Computed values

| formula | symmetry | method | remark | ΔHf [eV atom⁻¹] |
|---|---|---|---|---|
| TiCrC2 | P4/mmm | DFT-PBE | doubtful | -0.33 |
| ordered Sc0.5Al0.5N | Pm | PET-OMat-S (machine-learned potential) | - | -1.53 |
| Ca2HfSnO6 | P4/mmm | DFT-PBE | - | -2.64 |
| CoNi3Si8 | Pmmm | r²SCAN+rVV10 | doubtful: it includes the strain energy of another functional's geometry | -0.42 |
| HfTiC | R3m | DFT-PBEsol | doubtful: it includes the strain energy of another functional's geometry | -0.67 |
| Pt3S2Se4 | P-3m1 | PET-OMAD-S (machine-learned potential) | doubtful: it includes the strain energy of another functional's geometry | -0.40 |
| BaPbTiSnO6 | Ama2 | SevenNet-l3i5 (machine-learned potential) | - | -2.22 |
| KLaAl2Ge2 | Pmm2 | PET-MAD-S 1.6 (machine-learned potential) | - | -0.43 |